MACE-MPA-0 (machine-learned potential) run on monoclinic F1 H11 Sc4 (Cm), neutral Oᵢ defect, 32-atom host supercell, chemical potentials taken from the elemental phases finished: ΔE_f = -3.47 eV
r2SCAN+rVV10+SOC run on trigonal Pd3 Se2 Te8 Ti2 (P3m1), neutral V(Te) defect (site 8 of 8), 45-atom host supercell, chemical potentials taken from the elemental phases (remark: doubtful: it includes the strain energy of another functional's geometry) finished: ΔE_f = 1.78 eV
r2SCAN+rVV10 run on trigonal At1 Br1 Ge1 (P3m1), neutral At(Br) defect, 27-atom host supercell, chemical potentials taken from the elemental phases finished: ΔE_f = 0.64 eV
PBEsol run on tetragonal Ca1 Co2 Ge1 Si1 (I4mm), neutral V(Ge) defect, 25-atom host supercell, chemical potentials taken from the elemental phases finished: ΔE_f = 3.47 eV